binary-encounter-Bethe (BEB) theory on G0W0 levels//ωB97X-D3(BJ) run on gaseous Ru(CO)4(thf), name: tetracarbonyl(tetrahydrofuran)ruthenium (remark: not checked against measurements) finished: peak value of the total electron ionisation cross-section Q_ion = 30.9 Å², electron energy at which the ionization cross section peaks = 84 eV
binary-encounter-Bethe (BEB) theory on Hartree-Fock orbitals with an ωB97M-V threshold run on gaseous InCl3(AsH3), name: (arsine)trichloroindium (remark: this method missed its lab check) finished: peak value of the total electron ionisation cross-section Q_ion = 17.2 Å²